{"compound": "Zn3MoN4", "space_group": "Pmn21, no. 31", "method": "r2SCAN0", "calculated widest DOS gap near the Fermi level EF [eV]": 4.396, "calculated occupied-unoccupied gap [eV]": 4.396}
{"compound": "BeCd2SeTe2", "space_group": "Imm2, no. 44", "method": "r²SCAN", "calculated widest DOS gap near the Fermi level EF [eV]": 1.338, "calculated occupied-unoccupied gap [eV]": 1.338}